First-principles data

According to HSE06 hybrid DFT, monoclinic ordered Mg0.25Cd0.5Hg0.25Te (Pm) has a shortest distance from Hg to its first shell of neighbours of 2.840 Å and a longest distance from Hg to its first shell of neighbours of 2.849 Å.